First-principles data

Q: What does r²SCAN give for brannerite-type ThTi2O6(001) (remark: on (001), next to O and Ti)?
A: The energy of dissociatively adsorbed H2 with adjacent fragments, using the r²SCAN functional is 0.00 eV.

Task: estimate the r²SCAN result for PdSO3(001) in P21/m (remark: on (001), next to O).
Answer: energy of dissociatively adsorbed H2 with adjacent fragments, using the r²SCAN functional -1.77 eV

Q: What does r²SCAN give for Ag2ZnGeTe4(110) in I-4 (remark: on (110), next to Ag, Te and Zn)?
A: The energy of dissociatively adsorbed H2 with adjacent fragments, using the r²SCAN functional is 0.18 eV.

Task: estimate the r²SCAN result for CoTh3Te2(010) in Cmcm (remark: on the Th side of (010), next to Co).
Answer: energy of dissociatively adsorbed H2 with adjacent fragments, using the r²SCAN functional -1.66 eV

Task: estimate the r²SCAN result for YNi2Si2(103) in I4/mmm (remark: on (103), next to Ni, Si and Y).
Answer: energy of dissociatively adsorbed H2 with adjacent fragments, using the r²SCAN functional -0.17 eV

Task: estimate the r²SCAN result for Sr2AlO4(001) in I4/mmm (remark: on (001), next to O).
Answer: energy of dissociatively adsorbed H2 with adjacent fragments, using the r²SCAN functional -4.91 eV

Task: estimate the r²SCAN result for SrCu9Sn4(001) in I4/mcm (remark: on (001), next to Cu, Sn and Sr).
Answer: energy of dissociatively adsorbed H2 with adjacent fragments, using the r²SCAN functional 0.46 eV

Task: estimate the r²SCAN result for Rb2Zn5As4(100) in Cmcm (remark: on (100), next to As and Zn).
Answer: energy of dissociatively adsorbed H2 with adjacent fragments, using the r²SCAN functional 0.18 eV

Q: What does r²SCAN give for Ti6Ga2O(111) in Fm-3m (remark: on (111), next to Ti)?
A: The energy of dissociatively adsorbed H2 with adjacent fragments, using the r²SCAN functional is -2.76 eV.

Q: What does r²SCAN give for Zr4Cu2In5(10-1) in P2/m (remark: on (10−1), next to In and Zr)?
A: The energy of dissociatively adsorbed H2 with adjacent fragments, using the r²SCAN functional is -0.78 eV.

Task: estimate the r²SCAN result for GaTi4N3(10-10) in P63/mmc (remark: on (10−10), next to Ga and Ti).
Answer: energy of dissociatively adsorbed H2 with adjacent fragments, using the r²SCAN functional -1.16 eV

Task: estimate the r²SCAN result for defect chalcopyrite HgGa2Te4(100) (remark: on (100), next to Ga and Te).
Answer: energy of dissociatively adsorbed H2 with adjacent fragments, using the r²SCAN functional -0.08 eV

Task: estimate the r²SCAN result for Ti4Fe2As3(131) in Amm2 (remark: on the FeAs side of (131), next to Fe and Ti).
Answer: energy of dissociatively adsorbed H2 with adjacent fragments, using the r²SCAN functional -1.52 eV

Q: What does r²SCAN give for HfGaGe(131) in Cmcm (remark: on (131), next to Ga, Ge and Hf)?
A: The energy of dissociatively adsorbed H2 with adjacent fragments, using the r²SCAN functional is -0.26 eV.

Q: What does r²SCAN give for alpha-ThSi2-type LaGe2(105) (remark: on (105), next to Ge and La)?
A: The energy of dissociatively adsorbed H2 with adjacent fragments, using the r²SCAN functional is 0.41 eV.

Q: What does r²SCAN give for the (110) surface of Cd2V2O7 in C2/m (remark: on (110), next to Cd and O)?
A: The energy of dissociatively adsorbed H2 with adjacent fragments, using the r²SCAN functional is 0.52 eV.